First-principles data

crystal & symmetry & case & theory & density of states N(E) averaged over approximately EF ± 0.4 eV [states/eV per atom] \\
\hline
tetragonal CuIr₂Ta & #123 & Hf-for-Ta substitution (HfTa), sublattice concentration 1/8 & AM05 & 0.278 \\
trigonal S₂Se₂TaW & #156 & neutral Se on the W site (SeW), periodic cell with 24 atoms & MS-B86bl & 0.458 \\
hexagonal AlZn₇ & #187 & - & r2SCAN+SOC & 0.215 \\
Ni3Ti-type Pt₃Ti & - & Cd-for-Ti substitution (CdTi) (site 2 of 2), sublattice concentration 1/8 & hybrid DFT (HSE06) & 0.346 \\
monoclinic Ca₃Pt₈Sr & #8 & - & r2SCAN+SOC & 0.539 \\
monoclinic Cu₂Sr₂Zn & #12 & Li-for-Cu substitution (LiCu), sublattice concentration 1/14 & DFT (r2SCAN) & 0.517 \\
tetragonal Ca₂Cu₃Ge₄Zn & #115 & neutral missing Cu atom (VCu) (4-fold site), periodic cell with 30 atoms & DFT (PBEsol) & 0.347 \\
trigonal CuGaLa & #157 & neutral missing Cu atom (VCu) (next to 3 Ga and 6 La), periodic cell with 27 atoms & hybrid DFT (HSE06) & 0.492 \\